Within PET-MAD-S 1.6 (machine-learned potential), the CaSn2Bi2 (001) surface (space group Cmcm) (6.9-Å-thick slab) is found to have a surface energy per unit area of 0.51 J/m2.
Within DFT-PBEsol, the double perovskite Ca2FeMoO6 (010) surface (8.3-Å-thick slab) is found to have a surface energy per unit area of 1.14 J/m2.
the MnCoPtGa (110) surface (space group F-43m) (8.4-Å-thick slab) was studied in DFT-PBEsol, where its surface energy per unit area equals 1.93 J/m2.
Within DFT-HSE06, the V5MnRu4 (110) surface (space group P4/mmm) (8.3-Å-thick slab) (remark: doubtful: it includes the strain energy of another functional's geometry) is found to have a surface energy per unit area of 2.66 J/m2.
Within DFT-r2SCAN, the (100) surface of CdHgOSe (space group Pca21) (10.0 Å film) is found to have a surface energy per unit area of 0.37 J/m2.
Within DFT-PBEsol, the CuClI (100) surface (space group P-1) (12.0-Å-thick slab) is found to have a surface energy per unit area of 0.24 J/m2.
The (100) surface of LaScAl2O6 (space group Imm2) (10.6 Å film) was studied in DFT (LDA) (remark: doubtful: it includes the strain energy of another functional's geometry), where its surface energy per unit area equals 1.49 J/m2.
Within DFT-PBEsol, the Rh4Ni3Ge (100) surface (space group I4/mmm) (3.8-Å-thick slab) is found to have a surface energy per unit area of 2.29 J/m2.
the IrBiSb (100) surface (space group P2_1/c) (12.2-Å-thick slab) was studied in DFT-HSE06 (remark: doubtful: it includes the strain energy of another functional's geometry), where its surface energy per unit area equals 0.94 J/m2.
Within DFT-PBEsol, the SrRh2SiAs (100) surface (space group I4mm) (8.2-Å-thick slab) is found to have a surface energy per unit area of 1.31 J/m2.
Within WC, the MnAu2Zn (110) surface (space group Fm-3m) (4.4-Å-thick slab) (remark: doubtful: it includes the strain energy of another functional's geometry) is found to have a surface energy per unit area of 1.14 J/m2.
The (311) surface of Pt (space group Fm-3m) (7.1 Å film) was studied in r2SCAN+SOC (remark: doubtful: it includes the strain energy of another functional's geometry), where its surface energy per unit area equals 2.02 J/m2. Measurements on Pt (Fm-3m) find a mean surface energy of 2.28 J/m² (polycrystal).